DFT results

trigonal BaCoIrO6 (P312) was studied in LDA, where its density of electronic states g(E) within roughly 0.4 eV on either side of the Fermi level equals 0.587 states/eV per atom, its enthalpy of mixing ΔH_mix from the P-31m end members BaIr2O6 and BaCo2O6 equals -56.15 meV per atom, its VRH shear modulus G equals 39.00 GPa, its aggregate Young's modulus Y (VRH) equals 104.5 GPa, its highest phonon frequency at q = 0 for the cell used in the calculation equals 727.9 cm^-1 and its Poisson's ratio (Voigt–Reuss–Hill average) equals 0.340.
tetragonal CsRbK2Se2 (P4mm) was studied in DD-RSH-CAM, where its calculated min. direct gap equals 3.893 eV.
Within optB86b-vdW, BaSiP2O8 (C2/m) is found to have an electron effective mass of 0.52 mₑ.
SiGeO4 (P1) (-0.5% biaxial strain in the (100) plane) was studied in LAK, where its calculated energy band gap equals 5.23 eV.